First-principles data

According to DFT (r2SCAN), Mo3 Nb2 Ti1 in Cmmm, No. 65 has a lattice constant a of 4.523 Å, a lattice constant b of 13.55 Å, a unit cell dimension c of 3.203 Å, a ρ of 8.825 g/cc and an average nearest-neighbour interatomic distance of 2.758 Å. According to DFT (r2SCAN), Au2 Ba3 I2 O4 Sr1 in Cm, No. 8 has a lattice constant a of 20.84 Å, a lattice constant b of 4.310 Å, a unit cell dimension c of 7.483 Å, a ρ of 6.029 g/cc, an average nearest-neighbour interatomic distance of 2.435 Å and an angle between the a and c axes of the conventional cell of 96.94 deg. At the DFT (r2SCAN) level, ordered Zr₀.₅Ti₀.₅B₂ in Immm, No. 71 shows a lattice constant a of 3.101 Å, a lattice constant b of 5.367 Å, a unit cell dimension c of 6.827 Å, a ρ of 5.329 g/cc and an average nearest-neighbour interatomic distance of 2.011 Å. At the DFT (r2SCAN) level, As3 Cd2 K1 Mg2 in R3̄m, No. 166 shows a lattice constant a of 4.448 Å, a unit cell dimension c of 35.94 Å, a ρ of 4.347 g/cc and an average nearest-neighbour interatomic distance of 2.733 Å. At the hybrid DFT (HSE06) level, IrSbTe in P213 shows a lattice constant a of 6.407 Å, a ρ of 11.15 g/cc, an average nearest-neighbour interatomic distance of 2.651 Å and an average distance from Ir to its 6 nearest neighbors of 2.655 Å. Experiment gives IrSbTe (P213) a = 6.397 Å (pyrite type, 298 K, ordered) and a density of 11.2 g/cm³ (pyrite type, 298 K, ordered, X-ray density). According to DFT (r2SCAN), In3 N2 P1 in P3m1, No. 156 (uniaxial strain ε = +1% along [112̄0]) has a lattice constant a of 3.735 Å, a unit cell dimension c of 18.38 Å, a ρ of 5.993 g/cc, an average nearest-neighbour interatomic distance of 2.246 Å, a shortest In–neighbor distance in the first coordination shell of 2.165 Å and a longest In bond length in the first coordination shell of 2.512 Å. At the DFT (r2SCAN) level, Cu1 Mg4 Zn1 in I422, No. 97 shows a lattice constant a of 6.535 Å, a unit cell dimension c of 5.208 Å, a ρ of 3.377 g/cc, an average nearest-neighbour interatomic distance of 2.710 Å and an average distance from Zn to its 10 nearest neighbors of 2.732 Å. According to DFT (r2SCAN), cubic boron phosphide has a lattice constant a of 4.532 Å, a ρ of 2.982 g/cc, an average nearest-neighbour interatomic distance of 1.962 Å and a minimum pair distance r_min around B sites of 1.962 Å. Experiment gives it a = 4.538 Å (zincblende, 298 K) and a density of 2.89 g/cm³.